Within rev-vdW-DF2, the (100) facet of BaPdGeSi2 [No. 107] (film thickness 8.8 Å) is found to have an E$_{surf}$ of 0.90 J m-2. The (11-20) surface of YInSe2 [R3m] (4.0 Å film) was studied in r2SCAN+SOC (remark: doubtful: it includes the strain energy of another functional's geometry), where its E$_{surf}$ equals 0.46 J m-2. Within BEEF-vdW, a (110)-oriented Rh$_2$Pt$_3$ surface [I4/mmm] (film thickness 5.8 Å) (remark: doubtful: it includes the strain energy of another functional's geometry) is found to have an E$_{surf}$ of 2.00 J m-2. a (100)-oriented MgPdGa surface [I4mm] (film thickness 8.1 Å) was studied in WC (remark: doubtful: it includes the strain energy of another functional's geometry), where its E$_{surf}$ equals 1.44 J m-2. Within LDA, a (100)-oriented K$_2$MgGeS$_4$ surface [I$\bar{4}$2m] (film thickness 11.4 Å) (remark: doubtful: it includes the strain energy of another functional's geometry) is found to have an E$_{surf}$ of 0.34 J m-2. Within r2SCAN, the (010) surface of Mg6S5Se [C2/m] (16.6 Å film) is found to have an E$_{surf}$ of 1.07 J m-2. a (010)-oriented LaO$_2$ surface [Amm2] (film thickness 3.7 Å) was studied in HISS (remark: doubtful: it includes the strain energy of another functional's geometry), where its E$_{surf}$ equals 0.78 J m-2. Within PET-OMAD-S (machine-learned potential), a (100)-oriented Pd$_8$AgZn$_2$ surface [C2/m] (film thickness 19.6 Å) is found to have an E$_{surf}$ of 1.77 J m-2. Within PBEsol, the (100) facet of ErRu2Si2 [No. 139] (film thickness 6.2 Å) is found to have an E$_{surf}$ of 2.32 J m-2. a (001)-oriented CaMgGe surface [Pnma] (film thickness 16.6 Å) was studied in PET-OMat-S+D3(BJ) (machine-learned potential), where its E$_{surf}$ equals 1.08 J m-2. Within SevenNet-l3i5 (machine-learned potential), a (110)-oriented Ir$_2$Co surface [I4/mmm] (film thickness 9.4 Å) is found to have an E$_{surf}$ of 3.15 J m-2. Within optB86b-vdW, a (001)-oriented C54 RuAl$_2$ surface (film thickness 8.8 Å) (remark: doubtful: it includes the strain energy of another functional's geometry) is found to have an E$_{surf}$ of 2.15 J m-2.